crystal  system  theory  remark  adsorption energy difference from the bare surface (positive if weaker) [eV]
Mo((CH3)3CN)2(N(CH3)2)2 adsorbed on Mo(321) precovered with 5.4 CO per nm²  slab cell with a surface area of 1.67 nm²  RPBE//rev-vdW-DF2  the same calculation in rev-vdW-DF2 missed its lab check on clean surfaces; an adsorbed state may be short-lived  2.23
Cu(Me-amd) adsorbed on Al-terminated θ-CuAl2(001) precovered with 6.2 C2H5 per nm²  1.46 nm² cell, Me-amd: N,N'-dimethylacetamidinate  optB88-vdW//rev-vdW-DF2  the same calculation in rev-vdW-DF2 missed its lab check on clean surfaces; the surface itself rearranges; the layer rearranges into a higher form than its reference, and a lower one may exist; an adsorbed state may be short-lived; the layer has a lower arrangement that the search missed  1.79
RhH(CO)4 adsorbed on Rh(111) already carrying 9.9 H adatoms per square nanometre  slab cell with a surface area of 1.01 nm²  r2SCAN+rVV10//rev-vdW-DF2  the same calculation in rev-vdW-DF2 missed its lab check on clean surfaces; an adsorbed state may be short-lived; it may split as it lands; a bond is so stretched that an adsorbate may be little more than its pieces; the slab's lower magnetic state isn't used  0.42
SiH2I2 adsorbed on Si-terminated MnP-type RhSi(011) (axes b < a < c) precovered with 8.2 I per nm²  1.58 nm² cell  RPBE//rev-vdW-DF2  the same calculation in rev-vdW-DF2 missed its lab check on clean surfaces; an adsorbed state may be short-lived; it may split as it lands; it binds differently on the clean surface  -0.03
OH adsorbate on Ir(211) precovered with ethylcyclopentadienyl at an areal density of 1.6 nm⁻²  slab cell with a surface area of 1.82 nm²  RPBE//rev-vdW-DF2  the same calculation in rev-vdW-DF2 missed its lab check on clean surfaces; the clean surface's cell may differ in width  0.10
Ru(CH2CHCHCH2)(CO)3 adsorbed on Ru(0001) already carrying 7.5 NH adsorbates per square nanometre  slab cell with a surface area of 1.59 nm²  RPBE//rev-vdW-DF2  the same calculation in rev-vdW-DF2 missed its lab check on clean surfaces; a ligand is bound by another atom than usual; the layer has a lower arrangement that the search missed; it binds differently on the clean surface  1.77
SiH4 adsorbed on Si-terminated CoSi2(111) precovered with 3.4 (EtCp) per nm²  1.49 nm² cell  r2SCAN+rVV10//rev-vdW-DF2  the same calculation in rev-vdW-DF2 missed its lab check on clean surfaces; the layer has a lower arrangement that the search missed; the clean surface's cell may differ in width  -0.04
SiH3CH3 adsorbed on Ni/Si-terminated NiSi(111) precovered with 1.9 Me-amd per nm²  1.54 nm² cell, Me-amd: N,N'-dimethylacetamidinate  optB88-vdW//rev-vdW-DF2  the same calculation in rev-vdW-DF2 missed its lab check on clean surfaces; the clean surface's cell may differ in width  -0.08
SiHCl2 adsorbed on Si-terminated IrSi(011) (axes b < a < c) precovered with 2.5 CH2CHCH2 per nm²  slab cell with a surface area of 1.57 nm²  rev-vdW-DF2  this method missed its lab check on clean surfaces; an adsorbed state may be short-lived  0.47
Ni(CO)3/NiSi2(111) (Si-terminated, Si precoverage 15.6 nm⁻²)  slab cell with a surface area of 1.15 nm²  rev-vdW-DF2  this method missed its lab check on clean surfaces; it binds differently on the clean surface  0.17
AlH(CH3)2 adsorbed on Al/Ir-terminated IrAl(110) precovered with 3.9 Al per nm²  1.02 nm² cell  rev-vdW-DF2  this method missed its lab check on clean surfaces; it may split as it lands; a bond is so stretched that an adsorbate may be little more than its pieces; the clean surface was searched harder than the layer  1.07
SiH3N(CH3)2 adsorbed on Si-terminated tetragonal WSi2(112) precovered with 4.8 CH3 per nm²  1.24 nm² cell  RPBE//rev-vdW-DF2  the same calculation in rev-vdW-DF2 missed its lab check on clean surfaces; it binds differently on the clean surface  0.49
SiH3SiH2 on Ru/Si-terminated RuSi(110) (CsCl type) with 8.2 Si/nm² precoverage  slab cell with a surface area of 0.97 nm²  RPBE//rev-vdW-DF2  the same calculation in rev-vdW-DF2 missed its lab check on clean surfaces; the surface itself rearranges; an adsorbed state may be short-lived; a bond is so stretched that an adsorbate may be little more than its pieces; the clean surface was searched harder than the layer  1.29
MoOCl4 adsorbed on Si-terminated Mo3Si(110) precovered with 8.9 Si per nm²  1.35 nm² cell  r2SCAN+rVV10//rev-vdW-DF2  the same calculation in rev-vdW-DF2 missed its lab check on clean surfaces; an adsorbed state may be short-lived; it may split as it lands; it binds differently on the clean surface  0.83
SiH2I2 adsorbed on the (100) face of CoSi terminated by both cobalt and silicon and already bearing 13.7 silicon adatoms per square nanometer  slab cell with a surface area of 1.17 nm²  r2SCAN+rVV10//rev-vdW-DF2  the same calculation in rev-vdW-DF2 missed its lab check on clean surfaces; an adsorbate has partly split; an adsorbed state may be short-lived; it may split as it lands; the slab's lower magnetic state isn't used; it binds differently on the clean surface  2.12
TiCl4 on Al-terminated Al3Ti(110) with a preadsorbed CH3 density of 7.1 × 10¹⁴ cm⁻²  slab cell with a surface area of 1.4 nm²  rev-vdW-DF2  this method missed its lab check on clean surfaces; the layer has a lower arrangement that the search missed; the layer is metastable; it binds differently on the clean surface  2.00
AlH(CH3)2 adsorbed on Al-terminated RuAl(100) precovered with 11.2 CO per nm²  1.07 nm² cell  r2SCAN+rVV10//rev-vdW-DF2  the same calculation in rev-vdW-DF2 missed its lab check on clean surfaces; an adsorbed state may be short-lived; it binds differently on the clean surface  1.90
SiH3SiH2 on TaSi2(10-12) with Si termination and an Cl precoverage of 9.2 per nm²  slab cell with a surface area of 1.53 nm²  rev-vdW-DF2  this method missed its lab check on clean surfaces; the surface itself rearranges; the layer rearranges into a higher form than its reference, and a lower one may exist; the layer has a lower arrangement that the search missed; may include a further rebuilding of the surface; the layer is metastable; the clean surface was searched harder than the layer  2.01
Ni(CH2CHCH2)2 adsorbed on (110)-oriented, Al/Ni-terminated NiAl after predeposition of 12.8 Al atoms per nm²  slab cell with a surface area of 0.94 nm²  r2SCAN+rVV10//rev-vdW-DF2  the same calculation in rev-vdW-DF2 missed its lab check on clean surfaces; the surface itself rearranges; it binds differently on the clean surface  -0.95
atomic I adsorbed on Si-terminated C54-TiSi2(111) precovered with 1.7 C6H6 per nm²  slab cell with a surface area of 1.82 nm²  optB88-vdW//rev-vdW-DF2  the same calculation in rev-vdW-DF2 missed its lab check on clean surfaces; the clean surface's cell may differ in width  -0.17
Al(CH3)3 adsorbate on the CoAl(110) slab with mixed Al–Co termination and a pre-existing adlayer of 3.3 CH2CHCH2 units per nm²  slab cell with a surface area of 0.91 nm²  optB88-vdW//rev-vdW-DF2  the same calculation in rev-vdW-DF2 missed its lab check on clean surfaces; an adsorbed state may be short-lived; it may split as it lands  0.31
MoH2Cp2 adsorbed on Si-terminated tetragonal MoSi2(112) precovered with 4.8 I per nm²  slab cell with a surface area of 1.65 nm²  rev-vdW-DF2  this method missed its lab check on clean surfaces; the surface itself rearranges; the layer rearranges into a higher form than its reference, and a lower one may exist; an adsorbed state may be short-lived  0.49
atomic Si adsorbed on Ni-terminated δ-Ni2Si(100) (axes b < a < c) precovered with 13.4 Si per nm²  slab cell with a surface area of 1.05 nm²  RPBE//rev-vdW-DF2  the same calculation in rev-vdW-DF2 missed its lab check on clean surfaces; the surface itself rearranges  0.56
Al(CH3)3 on Al3Ta(110) with Al termination and an Cl precoverage of 8.6 per nm²  slab cell with a surface area of 1.4 nm²  RPBE//rev-vdW-DF2  the same calculation in rev-vdW-DF2 missed its lab check on clean surfaces; the surface itself rearranges; the layer rearranges into a lower form than its reference; an adsorbed state may be short-lived; the layer has a lower arrangement that the search missed; may include a further rebuilding of the surface; it binds differently on the clean surface  0.46
SiH2Cl2 on NbSi2(10-12) with Si termination and an Cl precoverage of 9.1 per nm²  slab cell with a surface area of 1.53 nm²  optB88-vdW//rev-vdW-DF2  the same calculation in rev-vdW-DF2 missed its lab check on clean surfaces; the surface itself rearranges; the layer rearranges into a lower form than its reference; an adsorbed state may be short-lived; it may split as it lands; the layer has a lower arrangement that the search missed; the search may have missed a lower arrangement of the layer; may include a further rebuilding of the surface; it binds differently on the clean surface  0.31
Al(CH3)2 on the Al-terminated (110) surface of γ-TiAl bearing 8.8 Cl atoms per nm²  slab cell with a surface area of 1.37 nm²  RPBE//rev-vdW-DF2  the same calculation in rev-vdW-DF2 missed its lab check on clean surfaces; the surface itself rearranges; the layer rearranges into a lower form than its reference; an adsorbed state may be short-lived; the search may have missed a lower arrangement of the layer; may include a further rebuilding of the surface; the layer is metastable; it binds differently on the clean surface  0.19